Simulation summary

1. orthorhombic PdSbZr in Pnma, (001) face, thickness t = 15.8 Å: r2SCAN surface formation energy 1.49 J m⁻²
2. triclinic Fe₄Ni₇Pd in P1̄, (001) face, thickness t = 6.1 Å: PBEsol surface formation energy 2.48 J m⁻²
3. orthorhombic Al₄CrHf in Pmma, (001) face, thickness t = 19.7 Å: PBEsol surface formation energy 1.39 J m⁻²
4. orthorhombic AsSY in Pnma, (010) face, thickness t = 7.5 Å: SCAN+rVV10 (remark: doubtful: it includes the strain energy of another functional's geometry) surface formation energy 1.13 J m⁻²
5. hexagonal Ag₃Pd in P6₃/mmc, (101̄1) face, thickness t = 10.1 Å: r2SCAN-L (remark: doubtful: it includes the strain energy of another functional's geometry) surface formation energy 1.08 J m⁻²
6. rhombohedral LiO₃Ru in R3c, (112̄0) face, thickness t = 10.0 Å: PBEsol surface formation energy 1.17 J m⁻²
7. SrAgCu2 in R3m, (11-20) surface, 4.3 Å film: PET-MAD-S 1.6 (machine-learned potential) surface formation energy 0.96 J m⁻²
8. tetragonal Ga₃LaNi in I4̄m2, (100) face, thickness t = 4.2 Å: r2SCAN surface formation energy 1.14 J m⁻²
9. FeCo3 in R-3m, (11-20) surface, 7.4 Å film: HSE06 (remark: doubtful: it includes the strain energy of another functional's geometry) surface formation energy 2.24 J m⁻²
10. tetragonal MoO₆V₂ in P4₂/mnm, (001) face, thickness t = 8.2 Å: HSE06 (remark: doubtful: it includes the strain energy of another functional's geometry) surface formation energy 0.98 J m⁻²
11. tetragonal InTa₃ in P4/mmm, (110) face, thickness t = 12.1 Å: PBEsol surface formation energy 2.13 J m⁻²
12. VCoGe in Pnma, (100) surface, 11.9 Å film: HSE06 (remark: doubtful: it includes the strain energy of another functional's geometry) surface formation energy 2.06 J m⁻²
13. tetragonal CuNiSi₂Zr in I4̄m2, (100) face, thickness t = 3.7 Å: HISS+SOC (remark: doubtful: it includes the strain energy of another functional's geometry) surface formation energy 2.18 J m⁻²
14. orthorhombic MoTi in Pmmn, (100) face, thickness t = 6.6 Å: HISS (remark: doubtful: it includes the strain energy of another functional's geometry) surface formation energy 2.71 J m⁻²
15. rhombohedral Au₃Sr in R3̄m, (112̄0) face, thickness t = 11.7 Å: PET-OMAD-S (machine-learned potential) surface formation energy 0.82 J m⁻²
16. trigonal Cu₂IrMg₃ in P3̄m1, (101̄0) face, thickness t = 11.4 Å: r2SCAN+SOC surface formation energy 1.56 J m⁻²
17. trigonal AsS₂Y₃ in P3̄m1, (101̄0) face, thickness t = 3.4 Å: HSE06 (remark: doubtful: it includes the strain energy of another functional's geometry) surface formation energy 1.15 J m⁻²
18. monoclinic Hf₂N₆Sc₃Zr in C2/m, (010) face, thickness t = 14.3 Å: r2SCAN+SOC (remark: doubtful: it includes the strain energy of another functional's geometry) surface formation energy 3.14 J m⁻²
19. lacunar spinel V4GeSe8 in F-43m, (001) surface, 5.0 Å film: PET-OMat-S (machine-learned potential) surface formation energy 0.19 J m⁻²
20. InGa3Al2As6 in C2, (100) surface, 6.1 Å film: r2SCAN surface formation energy 0.81 J m⁻²
21. rhombohedral AsCaLaSe in R3m, (112̄0) face, thickness t = 6.4 Å: r2SCAN+SOC (remark: doubtful: it includes the strain energy of another functional's geometry) surface formation energy 1.11 J m⁻²
22. MgLa2Al in Fm-3m, (110) surface, 13.5 Å film: r2SCAN surface formation energy 0.90 J m⁻²
23. orthorhombic AuCZr₂ in Cmcm, (001) face, thickness t = 7.0 Å: PET-OMat-S (machine-learned potential) surface formation energy 1.56 J m⁻²
24. orthorhombic Au₂NbTa in Cmm2, (010) face, thickness t = 6.3 Å: MS-B86bl (remark: doubtful: it includes the strain energy of another functional's geometry) surface formation energy 1.90 J m⁻²